DFT results

1. TeSe2 (C2), (100) face: r2SCAN+rVV10 surface energy 0.20 J/m2